Calculated properties

crystal	system	theory	minimum nonbonded Pt(ads)···H(surf) distance [Å]	largest change in Pt–C bond distance upon adsorption [Å]
(1,5-cyclooctadiene)dimethylplatinum adsorbed on hydroxylated α-Al2O3(0001), with 15.3 bridging OH per nm²	molecular adsorption, coverage 0.73 nm⁻²	r2SCAN+rVV10	2.85	0.024